Simulation summary

cubic Al3Sc (scandium trialuminide) in Pm-3m, cubic, L12 structure, in shear on (111) along [-1-12], other stresses relaxed by DFT (r2SCAN) (remark: not checked against measurements; approximate; only a few wavevectors were tested) → ideal strength (true stress, limited by phonon instability) 10.7 GPa, engineering shear strain at which the crystal first becomes unstable 19.0 %
cubic NiAl (nickel monoaluminide) in Pm-3m, cubic, in tension along [221], other stresses relaxed by DFT (r2SCAN) (remark: not checked against measurements; approximate; only a few wavevectors were tested) → ideal strength (true stress, limited by phonon instability) 19.6 GPa, relative elongation ΔL/L_0 at the first loss of stability 9.9 %
tetragonal WSi2 (tungsten silicide) in I4/mmm, tetragonal, C11b structure, in tension along [111], other stresses relaxed by DFT (r2SCAN) (remark: not checked against measurements; approximate; only a few wavevectors were tested) → ideal strength (true stress, limited by phonon instability) 37.5 GPa, relative elongation ΔL/L_0 at the first loss of stability 11.4 %
rhombohedral Sb2Te3 (diantimony tritelluride) in R-3m, rhombohedral, tetradymite structure, in tension along [2-1-10], other stresses relaxed by r2SCAN+rVV10 (remark: not checked against measurements; approximate; only a few wavevectors were tested) → ideal strength (true stress, limited by phonon instability) 2.57 GPa, relative elongation ΔL/L_0 at the first loss of stability 5.2 %